{"formula": "fcc Cu(100) with 7.8 H atoms per nm², deposited at random and annealed", "case": "mean of 2 samples, 102 Å² surface cell", "xc": "r2SCAN meta-GGA", "remark": "not checked against measurements; the samples are probably one ordered structure", "k∥-conserving fraction of electron reflection": 0.34, "fraction of electrons reflected into a different band": 0.00}